Calculated properties

Li3AuO (Pm-3m) | PW91 | Poisson's ratio ν_H in the Hill approximation: 0.241 | polycrystalline longitudinal elastic wave velocity v_l: 3.932 km/s | shear sound speed (polycrystalline): 2.295 km/s | Debye temperature Θ_D from the average sound velocity: 326.7 K